Simulation summary

transition-state theory on optB88-vdW//r²SCAN+rVV10 gives the reaction O-H* + Hf(NMe2)4 → O-Hf(NMe2)3* + HNMe2 (Hf(NMe2)4 = tetrakis(dimethylamido)hafnium) at a full inhibitor layer of imidazole (bound by imidazole + OH* → C3H3N2* + H2O; 3.3 per nm²), less one molecule per cell, on amorphous HfO2 surface with an OH density of 6.7 nm⁻² (A = 1.19 nm², P = 10 Pa) (remark: not checked against measurements; from a constrained structure, not a true saddle; one patch of a glass that a learned potential made; with estimated vibrations) a base-10 logarithm of the unimolecular rate constant from the adsorbed state in s⁻¹ at 250 °C of 8.3.